SbSeBr in P63mc
functional: RPA@r2SCAN
energy of formation: -0.46 eV/atom

In3Al2P3As2 in No. 160, at 1 gigapascals
functional: DFT (PBEsol)
calculated smallest direct gap: 0.697 eV

Sn3S2Se4 in P3m1
functional: PBE0
calculated band gap: 1.92 eV

manganese nickel zinc carbide Mn2NiZnC in No. 123, UUD spin structure
functional: DFT (r2SCAN)
net moment: 0.46 μB/atom

TaPd3Si5 in Imm2
functional: hybrid DFT (HSE06)
calculated band gap: 0.00 eV

Ca3Fe2CuO8 in Pmmm
functional: CHGNet 0.3.0 (machine-learned potential)
lowest optical phonon at the zone centre (negative if imaginary): -243.5 cm⁻¹

LuCu6N8 in Fm-3m, on the lattice of LuCu6O8
functional: DFT (r2SCAN)
net moment: 0.21 μB/atom

barium bismuth hafnium oxide BaBi2HfO6 in No. 146
functional: DFT (r2SCAN)
calculated smallest direct gap: 3.428 eV

tungsten molybdenum oxide W3MoO12 in No. 107, uniaxially strained by +2.4% along [100], zero transverse strain
functional: DFT (r2SCAN)
remark: doubtful
extinction coefficient at 589 nm: 0.517

Mn-Fe-Ni compound MnFe3Ni12 in No. 123, lattice parameters set to MnPd3Ni12 values
functional: DFT (r2SCAN)
bulk modulus: 152 GPa

cobalt copper oxide Co3CuO in No. 221
functional: DFT (r2SCAN)
volume: 10.5 Å³/atom

BeZnHgSe3 in Cm
functional: MACE-MPA-0 (machine-learned potential)
remark: without LO-TO splitting
top optical phonon: 473 cm-1

CsMg3ZnPAs2 in No. 25, under biaxial strain of -0.5% in the (010) plane
functional: hybrid DFT (HSE06)
calculated smallest direct gap: 1.719 eV
hole mass (harmonic mean over directions): 0.430 m_e
median energy of the optical transitions: 4.765 eV

Pt-Cu compound PtCu8 in No. 139
functional: DFT-LDA
density of states within about 0.2 eV of the Fermi level: 0.289 states/eV per atom

nickel molybdenum hydride NiMoH6 in No. 166
functional: hybrid DFT (HSE06)
density of states within about 0.2 eV of the Fermi level: 0.244 states/eV per atom
shear modulus (Hill average): 38.65 GPa
Young's modulus (Hill average): 107.5 GPa
Poisson's ratio (Hill average): 0.391
longitudinal speed of sound in a polycrystal: 6.012 km/s
transverse speed of sound in a polycrystal: 2.547 km/s

Ca2RuCoSn4 in Amm2, +1.5% biaxial strain in the (001) plane
functional: hybrid DFT (HSE06)
volume: 21.9 Å³/atom